With LAK, we obtain for Ba2AuTlO4 [P4/mmm] a near-Fermi-level density of states (DOS, window half-width ≈ 0.2 eV) of 0.026 states/eV per atom.

Calculations on Ag2TeI4 [I4/m] with r2SCAN meta-GGA yield a lowest zone-centre optic mode frequency (negative when imaginary) of 32.63 cm-1, an average high-frequency dielectric constant of 5.957 and a long-wavelength index of refraction (isotropic average) of 2.441.